Simulation summary

* amorphous oxide with a metal composition of In:Ga:Zn = 3:1:1, In atom (bonded to 5 O at 2.07 to 2.51 Å), quenched sample no. 3, free of defects: r2SCAN with semicore states (remark: such values missed their lab check, which had only other elements; a learned potential made the glass) ¹¹⁵In quadrupole coupling C_Q (eQV_zz/h) 248 MHz
* α-AlF3(01-12) with one extra AlF3 formula unit, ligand transfer F* + HBr → Br* + HF, which hands Br to the added Al atom (originally bonded to 5 F), periodic surface cell, 1.92 nm² in area: rev-vdW-DF2//r2SCAN+rVV10 (remark: not checked against measurements) initial-state adsorption energy E_ads (negative values indicate binding) -0.83 eV, reaction energy ΔE = E(separated products) − E(separated reactants) 0.36 eV, ΔE from separated reactants to adsorbed products, prior to desorption 0.16 eV, E_des(product) 0.20 eV
* Si (Fd-3m) with B on 1.56% of the Si sites (7.7×10²⁰ cm⁻³), periodic array of neutral dopants, at the undoped r2SCAN lattice, no spin-orbit coupling: TASK on r2SCAN geometries (remark: not checked against measurements) number of mobile holes per impurity atom 1
* amorphous Si28B24N54C8H10 cell representing SiBCN with 8 at.% H, one H2O molecule, most stable site in a single supercell, center 2.12 Å from the nearest unperturbed host atom, shortest guest–host distance d(O–Si) = 1.86 Å: r2SCAN+rVV10 (remark: not checked against measurements; the glass is a bond-switching model; for the intact gas, which may also react with the glass) E(host + dissolved gas) − E(host) − E(free gas) -0.98 eV, zero-point correction to the dissolution energy 0.11 eV
* molybdenum in Im-3m, No. 229, isolated 1.78 nm thick (110) slab, [001] transport, 8 ML slab, 300 K: PBEsol + non-self-consistent spin-orbit coupling on rescaled r2SCAN geometries (remark: not checked against measurements) ballistic conductance per unit width at E − E_F = -0.2 eV 31.2 G₀/nm, ballistic conductance per unit width at E − E_F = -0.1 eV 31.0 G₀/nm, ballistic conductance per unit width at E − E_F = +0.1 eV 32.0 G₀/nm, ballistic conductance per unit width at E − E_F = +0.2 eV 33.6 G₀/nm
* B2(a) → 2 B(a) step on a TaSi2(10-12) slab with Si termination: optB88-vdW//rev-vdW-DF2 (remark: not checked against measurements) reaction energy for separately adsorbed reactants and products -0.34 eV
* a-InGaZnO4 obtained at a quenching rate of 270 K ps⁻¹, In atom (with a share of the trapped electrons; neighbours O at 2.26, 2.41, 2.52 and 2.54 Å; nearest metal In at 3.18 Å; 2.66 Å from the defect) at interstitial H (charge -1; as a hydroxyl; nearest metals Zn at 2.6 Å, In at 2.7 Å, In at 2.7 Å, In at 2.7 Å and In at 2.9 Å): r2SCAN (remark: such values missed their lab check, which had only other elements; a learned potential made the glass; it may ionize in a larger cell; metals trap two of the electrons, and in HSE06 such forms are almost never as stable as charge +1) ¹¹⁵In quadrupole coupling C_Q (eQV_zz/h) -198 MHz, quadrupolar asymmetry parameter η_Q 0.43
* aqueous cleavage of the Si-Si bond of SiH(OH)-SiH2 in the ring SiH(OH)(SiH2)3 (a cluster model of amorphous silicon) by OH⁻, extra explicit waters: 3, etchant: 1 M, mechanism: associative: ωB97M-V/SMD//B3LYP-D4 (remark: this method missed its lab check; the change with temperature is unreliable) effective activation Gibbs energy at 80 °C (maximum rise above the lowest preceding minimum, reactants included) 49.7 kJ/mol, log10 of the Eyring rate constant per bond (s⁻¹) at 80 °C and 1 M etchant 5.5
* interstitial fluorine in amorphous indium gallium zinc oxide (In:Ga:Zn = 4:2:3), fluoride bridging three In atoms when the charge is -1, In–F bonds 2.25 Å, 2.31 Å and 2.46 Å long, E_F at the conduction band bottom, F chemical potential taken from ½F2: HISS (remark: a learned potential made the glass; not checked against measurements; one site in one model) formation energy in charge state -1 -3.75 eV
* gas-phase dissociative ionization e⁻ + PMe2Ph → PMePh⁺ + CH3 + 2 e⁻: ωB97M-V//ωB97X-D3(BJ) (remark: not checked against measurements) thermodynamic energy threshold E_thr at 0 K 10.11 eV
* the gas-phase dissociative ionization e⁻ + CrO2H2 → Cr(O)H2⁺ (rearranged) + O + 2 e⁻: ωB97M-V//ωB97X-D3(BJ) (remark: not checked against measurements; unsure, as CCSD(T) disagrees; the double hybrid and the other functionals disagree) thermodynamic energy threshold E_thr at 0 K 12.44 eV
* m-hafnium oxide, V(Hf)-H(i) complex, most stable geometry for each charge state: HSE06 (remark: not checked against measurements) Ω_rel for q = -3 with E_F at the valence-band maximum 6.6 Å^3, relaxation volume ΔV_rel of the -3 charge state, Fermi energy at the conduction band edge 6.4 Å^3, biaxial strain coefficient of the formation energy ((001) plane, tensile strain positive) in charge state -3, Fermi energy at the valence-band maximum -180 meV/%, dE_f/dε (uniaxial stress ∥ [100], tensile ε > 0, q = -3, E_F = E_VBM) -155 meV/%